At the r2SCAN+rVV10 level, V4Ru4Ni5 (I4/m, tetragonal) shows a volume of 12.2 Å³ per atom.
According to PBEsol, Y5ScAsS5 (P1) has a volume of 20.4 Å³ per atom.